Calculated properties

crystal & system & theory & remark & result \\
\hline
2-atom Ag cluster on the TiN(111) surface terminated with a monolayer of F substituting for the next N layer & lowest-energy 3D or upright configuration & r2SCAN+rVV10 & an idealized termination & shortest Ag-Ag distance within the cluster 2.52 Å; shortest distance to a surface F atom 2.53 Å; net Bader charge on the cluster 0.05 e; net Hirshfeld spin moment on the cluster 0.0 μB; adhesion energy against the free cluster frozen in this shape (positive if bound) 0.36 eV \\
Ag_6 cluster on the bare (0001) surface of θ-TaN with Ta as the outermost layer & lowest-energy 3D or upright configuration & PBEsol & - & shortest Ag-Ag distance within the cluster 2.69 Å; shortest distance to a surface Ta atom 2.77 Å; net Bader charge on the cluster -1.83 e; net Hirshfeld spin moment on the cluster 0.0 μB; adhesion energy against the free cluster frozen in this shape (positive if bound) 11.39 eV \\